First-principles data

formula; space group; system; theory; density of states within about 0.4 eV of the Fermi energy [states/eV per atom]
Ta₃W₂N₅; Amm2; V(N)× defect (site 1 of 5), supercell size: 50 atoms; SOGGA; 0.308